DFT results

Crystal; Space group; Theory; Result
TiVAl2; I4/mmm; r2SCAN; "average Bader volume per Ti atom 12.0 Å3; average Bader volume per V atom 14.8 Å3; average Bader volume per Al atom 17.2 Å3"
monoclinic HoO₂ScSe; No. 11; r2SCAN; "average Bader volume per Ho atom 14.0 Å3; average Bader volume per Sc atom 9.7 Å3; average Bader volume per O atom 13.0 Å3; average Bader volume per Se atom 35.0 Å3"